Computed values

Compound  Symmetry  Functional  Result
Cs4Zr6BBr17  P-421m  r²SCAN+rVV10  average QTAIM charge of Cs 0.86 e; average QTAIM charge of Zr 1.79 e; average QTAIM charge of B -2.38 e; average QTAIM charge of Br -0.69 e
Cs3Ba2PaTe6  C2/m  r²SCAN+rVV10  average QTAIM charge of Cs 0.76 e; average QTAIM charge of Ba 1.40 e; average QTAIM charge of Pa 1.97 e; average QTAIM charge of Te -1.18 e
C20H22Cl2CuN2O2  P-1  r²SCAN+rVV10  average QTAIM charge of N -1.25 e; average QTAIM charge of H 0.04 e; average QTAIM charge of Cu 1.14 e; average QTAIM charge of C 0.17 e; average QTAIM charge of O -1.21 e; average QTAIM charge of Cl -0.29 e
KAgMn2Br6  C2/c  r²SCAN+U+rVV10  average QTAIM charge of K 0.84 e; average QTAIM charge of Ag 0.50 e; average QTAIM charge of Mn 1.32 e; average QTAIM charge of Br -0.66 e
ZrRhGe  Pnma  r2SCAN  average QTAIM charge of Zr 1.62 e; average QTAIM charge of Rh -0.98 e; average QTAIM charge of Ge -0.63 e
Sr2Rh9B6  P6/mmm  r2SCAN  average QTAIM charge of Sr 1.40 e; average QTAIM charge of Rh -0.29 e; average QTAIM charge of B -0.03 e
Hf2N  P-3m1  r2SCAN  average QTAIM charge of N -1.97 e
Pd5Pt5Cu2  C2/m  r2SCAN  average QTAIM charge of Pd 0.04 e; average QTAIM charge of Pt -0.19 e; average QTAIM charge of Cu 0.39 e
HfCrGa5  P4/mmm  r2SCAN  average QTAIM charge of Hf 1.35 e; average QTAIM charge of Cr 0.46 e; average QTAIM charge of Ga -0.36 e
K3SrCd2Cl9  P-3m1  r²SCAN+rVV10  average QTAIM charge of K 0.91 e; average QTAIM charge of Sr 1.61 e; average QTAIM charge of Cd 1.24 e; average QTAIM charge of Cl -0.76 e
LaPuPd2As2O2  P4mm  r2SCAN  average QTAIM charge of La 1.99 e; average QTAIM charge of Pu 1.97 e; average QTAIM charge of Pd -0.25 e; average QTAIM charge of As -0.39 e; average QTAIM charge of O -1.34 e
Mg2Mn3ScS8  C2/m  r2SCAN  average QTAIM charge of Mg 1.68 e; average QTAIM charge of Mn 1.37 e; average QTAIM charge of Sc 1.89 e; average QTAIM charge of S -1.17 e
Sr2CuF7  C2/c  r2SCAN  average QTAIM charge of Sr 1.73 e; average QTAIM charge of Cu 1.61 e; average QTAIM charge of F -0.72 e
TiVS3  P2_1/m  r2SCAN  average QTAIM charge of Ti 1.71 e; average QTAIM charge of V 1.47 e; average QTAIM charge of S -1.06 e
Sr2CaNbO6  C2/m  r2SCAN  average QTAIM charge of Sr 1.63 e; average QTAIM charge of Ca 1.57 e; average QTAIM charge of Nb 2.87 e; average QTAIM charge of O -1.28 e
HfAu3Al  Pm-3m  r2SCAN  average QTAIM charge of Hf 1.88 e; average QTAIM charge of Au -1.22 e; average QTAIM charge of Al 1.79 e
Ti3Co2  P4/mmm  r2SCAN  average QTAIM charge of Ti 0.93 e; average QTAIM charge of Co -1.36 e
NaSiON  Pca2_1  r2SCAN  average QTAIM charge of Na 0.87 e; average QTAIM charge of Si 3.22 e; average QTAIM charge of O -1.67 e; average QTAIM charge of N -2.43 e
Y2AgAu3Al4  P-4m2  r2SCAN  average QTAIM charge of Y 1.76 e; average QTAIM charge of Ag -1.23 e; average QTAIM charge of Au -2.87 e; average QTAIM charge of Al 1.58 e
Sr2ZnPdO5  Cmc2_1  r2SCAN  average QTAIM charge of Sr 1.60 e; average QTAIM charge of Zn 1.24 e; average QTAIM charge of Pd 1.36 e; average QTAIM charge of O -1.16 e
C6O10N10F2  P2_1/c  r²SCAN+rVV10  average QTAIM charge of C 0.96 e; average QTAIM charge of O -0.39 e; average QTAIM charge of N -0.06 e; average QTAIM charge of F -0.65 e
Sr2Al3Si  Pmm2  r2SCAN  average QTAIM charge of Sr 1.36 e; average QTAIM charge of Al -0.11 e; average QTAIM charge of Si -2.38 e
Na3LiPb2O6  C2/m  r2SCAN  average QTAIM charge of Na 0.87 e; average QTAIM charge of Li 0.91 e; average QTAIM charge of Pb 2.04 e; average QTAIM charge of O -1.27 e
Sc2Mg2PtCuZn2  P-4m2  r2SCAN  average QTAIM charge of Sc 1.51 e; average QTAIM charge of Mg 1.56 e; average QTAIM charge of Pt -2.39 e; average QTAIM charge of Cu -1.56 e; average QTAIM charge of Zn -1.10 e
TmRe2  P63/mmc  r2SCAN  average QTAIM charge of Tm 1.54 e; average QTAIM charge of Re -0.77 e
Ta3O7F  Cmmm  r2SCAN  average QTAIM charge of Ta 3.11 e; average QTAIM charge of O -1.22 e; average QTAIM charge of F -0.76 e
C15H12AuNO2  P-1  r²SCAN+rVV10  average QTAIM charge of N -1.56 e; average QTAIM charge of H 0.07 e; average QTAIM charge of Au 0.22 e; average QTAIM charge of C 0.19 e; average QTAIM charge of O -1.20 e
Ba3SiO5  P-43m  r2SCAN  average QTAIM charge of Ba 1.56 e; average QTAIM charge of Si 3.29 e; average QTAIM charge of O -1.59 e
CaScSe2  R-3m  r2SCAN  average QTAIM charge of Ca 1.43 e; average QTAIM charge of Sc 1.64 e; average QTAIM charge of Se -1.53 e
BaPtBiSb  Cmcm  r²SCAN+rVV10  average QTAIM charge of Ba 1.29 e; average QTAIM charge of Pt -1.04 e; average QTAIM charge of Bi -0.53 e; average QTAIM charge of Sb 0.27 e
Ti2Pd3Sb  C2/m  r2SCAN  average QTAIM charge of Ti 1.35 e; average QTAIM charge of Pd -0.83 e; average QTAIM charge of Sb -0.20 e
Ag2AuSnSe4  I-42m  r²SCAN+rVV10  average QTAIM charge of Ag 0.33 e; average QTAIM charge of Au 0.08 e; average QTAIM charge of Sn 1.22 e; average QTAIM charge of Se -0.49 e